Within optB88-vdW//r²SCAN+rVV10, the reaction O-H* + HfCl4 → O-HfCl3* + HCl at a full inhibitor layer of butanethiol (bound by BuSH + NH2* → C4H9S* + NH3; 3.8 per nm²), less one molecule per cell, on amino-functionalized HfO2(001) (monoclinic phase, μ-NH2 coverage 3.8/nm², μ-OH coverage 3.8/nm²) (1.06 nm² cell) (remark: not checked against measurements; the slab has a lower form) is found to have a reaction energy to the fully separated products, referenced to the separated reactants of -0.32 eV.
The reaction [C8H17O3P]H* + Hf(NMe2)4 → [C8H17O3P]Hf(NMe2)3* + HNMe2 (Hf(NMe2)4 = tetrakis(dimethylamido)hafnium) at a full inhibitor layer of octylphosphonic acid (bound by OctPO3H2 + OH* → PC8H18O3* + H2O; 4.1 per nm²) on amorphous SiO2 with 4.1×10¹⁴ OH/cm² (1.45 nm² cell) was studied in r²SCAN+rVV10 (remark: not checked against measurements; a product has no bond to the surface, and might desorb; one patch of a glass that a learned potential made; other bonds change too; the slab has a lower form), where its reaction energy to the fully separated products, referenced to the separated reactants equals -0.53 eV.
Within r²SCAN+rVV10, the reaction [C4H9S]* + MoO2(acac)2 → acac* + [C4H9S]MoO2(acac) (MoO2(acac)2 = bis(acetylacetonato)dioxomolybdenum) at a full inhibitor layer of butanethiol (bound by BuSH → C4H9S* + ½ H2; 5.6 per nm²), less one molecule per cell, on bare (100) face of TiN (1.78 nm² cell) (remark: not checked against measurements; other bonds change too; the reference layer relaxed to a lower form) is found to have a reaction energy to the fully separated products, referenced to the separated reactants of 0.78 eV.